Calculated properties

PBEsol on rescaled r²SCAN geometries gives a free-standing (110) nanofilm (thickness 0.62 nm) of cobalt monosilicide in P2_13 (12 layers, Si on both surfaces, cut plane 0.58 Å above the next Co/Si layer, 3.7 H per nm² as an ordered adlayer on the top surface) (remark: not checked against measurements) an adsorption energy per H atom relative to ½ H2 (negative = bound, no ZPE) of -0.52 eV.